Computed values

We ran HISS on a neutral Mg interstitial (Mgᵢ) in Ti₆Rh₇Al₁₆ (space group No. 225) (simulation box of 29 atoms) and found that its density of states within about 0.4 eV of the Fermi level is 0.315 states/eV per atom.
When a neutral Ti-on-Zr antisite (site 2 of 2) in Zr3Ti2N5 (space group I4/mmm) (50-atom cell) is calculated with SG4, the density of states within about 0.4 eV of the Fermi level is 0.413 states/eV per atom.
We ran HLE17 on a neutral Co-on-Pd antisite in delafossite PdCoO2 (space group R-3m) (28-atom cell) and found that its density of states within about 0.4 eV of the Fermi level is 0.456 states/eV per atom, its spin polarisation near the Fermi level is 38.47 %, its net spin moment of the cell is 14.47 μB and its largest spin moment on one atom is 2.375 μB.
When WAs₂ (space group No. 12) is calculated with HISS, the density of states within about 0.4 eV of the Fermi level is 0.233 states/eV per atom.
We ran DFT (PBEsol) on a neutral N interstitial in Ta2CN (space group P-6m2) (32-atom cell) and found that its density of states within about 0.4 eV of the Fermi level is 0.309 states/eV per atom.
We ran HSE06 hybrid DFT on In incorporated on the W sublattice (InW) (11-fold site) in WAl₄ (space group No. 8) (site fraction 1/9) and found that its density of states within about 0.4 eV of the Fermi level is 0.188 states/eV per atom.
When Ca₂Ni₃CuGa₄ (space group No. 115) is calculated with DFT-LDA, the density of states within about 0.4 eV of the Fermi level is 0.561 states/eV per atom.
When SrAg₂Zn (space group No. 160) is calculated with HISS, the density of states within about 0.4 eV of the Fermi level is 0.356 states/eV per atom.